First-principles data

Formula  Symmetry  System  Theory  Remark  Result
4H-SiC  -  tantalum atom occupying a silicon lattice site (Ta_Si)  r²SCAN, against HSE06's band edges  -  donor ionization energy 0.80 eV; depth of the deepest CTL from the closest band edge 0.80 eV
Cu2HgSiS4  Pmn21  Pt on Cu's site  r²SCAN, against HSE06's band edges  -  donor ionization energy 1.03 eV; acceptor energy level E_A measured from the top of the valence band 0.82 eV; depth of the deepest CTL from the closest band edge 0.81 eV
TiLu2O5  Cmcm, no. 63  gold interstitial (Au_i)  r²SCAN, against HSE06's band edges  -  donor ionization energy 1.69 eV; depth of the deepest CTL from the closest band edge 1.69 eV; acceptor energy level E_A measured from the top of the valence band 3.10 eV
AlIn3O6  R-3, no. 148  lithium interstitial (Li_i)  a hydrogen-like model (on r²SCAN's band mass)  a hydrogen-like estimate  donor ionization energy 0.03 eV; depth of the deepest CTL from the closest band edge 0.03 eV
Zn2HgMgSe4  I-42m, no. 121  nickel interstitial (Ni_i)  r²SCAN+rVV10, against HSE06's band edges  -  donor ionization energy 0.69 eV; depth of the deepest CTL from the closest band edge 0.69 eV
monoclinic MoY2O6  -  nickel interstitial (Ni_i)  r²SCAN, against HSE06's band edges  -  donor ionization energy 0.75 eV; depth of the deepest CTL from the closest band edge 1.01 eV
calciotantite (Ta4CaO11)  -  vanadium atom occupying a tantalum lattice site  r²SCAN, against HSE06's band edges  -  donor ionization energy 3.79 eV; acceptor energy level E_A measured from the top of the valence band 2.70 eV; depth of the deepest CTL from the closest band edge 2.41 eV
sinoite (Si2ON2)  -  arsenic interstitial (As_i)  r²SCAN, against HSE06's band edges  -  donor ionization energy 3.29 eV; acceptor energy level E_A measured from the top of the valence band 3.97 eV; depth of the deepest CTL from the closest band edge 3.29 eV
In4Te3  Pnnm, no. 58  fluorine interstitial (F_i)  r²SCAN+rVV10, against HSE06's band edges  -  donor ionization energy 0.17 eV; acceptor energy level E_A measured from the top of the valence band 0.30 eV; depth of the deepest CTL from the closest band edge 0.17 eV
Sn3BaO4  P-62c, no. 190  hydrogen interstitial (H_i)  r²SCAN, against HSE06's band edges  -  donor ionization energy 0.85 eV; depth of the deepest CTL from the closest band edge 0.85 eV; acceptor energy level E_A measured from the top of the valence band 1.72 eV; defect formation energy of interstitial hydrogen in the +1 charge state for E_F at the top of the valence band 0.07 eV
TaBiO4  Pnna, no. 52  chromium atom occupying a bismuth lattice site (Cr_Bi)  r²SCAN, against HSE06's band edges  -  donor ionization energy 2.70 eV; acceptor energy level E_A measured from the top of the valence band 3.21 eV; depth of the deepest CTL from the closest band edge 1.75 eV
zinc-blende ZnSe  F-43m  interstitial Ag  a hydrogen-like model (on r²SCAN's band mass)  a hydrogen-like estimate  donor ionization energy 0.02 eV; depth of the deepest CTL from the closest band edge 0.02 eV
In2Ca3O6  Pmc21, no. 26  zirconium atom occupying an indium lattice site (Zr_In)  a hydrogen-like model (on r²SCAN's band mass)  a hydrogen-like estimate  donor ionization energy 0.02 eV; depth of the deepest CTL from the closest band edge 0.02 eV
Mg4ZnSe5  R3m  Pb on Se's site  r²SCAN+rVV10, against HSE06's band edges  -  donor ionization energy 1.30 eV; acceptor energy level E_A measured from the top of the valence band 2.34 eV; depth of the deepest CTL from the closest band edge 1.30 eV
TaNd3O7  C2221, no. 20  calcium atom occupying a neodymium lattice site (Ca_Nd)  r²SCAN, against HSE06's band edges  4f levels left out  donor ionization energy 4.25 eV; depth of the deepest CTL from the closest band edge 0.89 eV; acceptor energy level E_A measured from the top of the valence band 0.89 eV
α-W2ZrO8  -  tellurium atom occupying a zirconium lattice site (Te_Zr)  r²SCAN, against HSE06's band edges  -  donor ionization energy 2.97 eV; depth of the deepest CTL from the closest band edge 2.21 eV
Ti4SrBa3O12  I4mm, no. 107  aluminum atom occupying a titanium lattice site (Al_Ti)  r²SCAN, against HSE06's band edges  -  donor ionization energy 2.77 eV; depth of the deepest CTL from the closest band edge 0.56 eV; acceptor energy level E_A measured from the top of the valence band 0.56 eV
rhombohedral C60 polymer (C)  -  substitutional molybdenum (Mo_C)  r²SCAN+rVV10, against HSE06's band edges  -  donor ionization energy 0.58 eV; depth of the deepest CTL from the closest band edge 0.58 eV; defect-related photoluminescence (PL) peak energy 0.68 eV; classical capture barrier height in the configuration coordinate diagram 1.88 eV
SnGe3O8  Immm, no. 71  rhodium atom occupying a tin lattice site (Rh_Sn)  r²SCAN, against HSE06's band edges  -  donor ionization energy 2.06 eV; acceptor energy level E_A measured from the top of the valence band 2.46 eV; depth of the deepest CTL from the closest band edge 1.22 eV
Ga2GeTe  I-42d  Te vacancy  r²SCAN+rVV10, against HSE06's band edges  -  donor ionization energy 0.98 eV; acceptor energy level E_A measured from the top of the valence band 0.74 eV; depth of the deepest CTL from the closest band edge 0.40 eV
Au2Se3O10  Cmc21, no. 36  tantalum atom occupying a selenium lattice site (Ta_Se)  r²SCAN+rVV10, against HSE06's band edges  -  donor ionization energy 0.70 eV; depth of the deepest CTL from the closest band edge 0.70 eV
TaSnO3  C2, no. 5  chlorine interstitial (Cl_i)  a hydrogen-like model (on r²SCAN's band mass)  a hydrogen-like estimate  donor ionization energy 0.00 eV; depth of the deepest CTL from the closest band edge 0.00 eV
Ir3Si5  P21/c, no. 14  hydrogen interstitial (H_i)  r²SCAN, against HSE06's band edges  -  donor ionization energy 0.64 eV; depth of the deepest CTL from the closest band edge 0.64 eV; acceptor energy level E_A measured from the top of the valence band 0.86 eV; defect formation energy of interstitial hydrogen in the +1 charge state for E_F at the top of the valence band 0.79 eV
B1 ZnO  -  gold interstitial (Au_i)  r²SCAN, against HSE06's band edges  -  donor ionization energy 0.11 eV; depth of the deepest CTL from the closest band edge 0.11 eV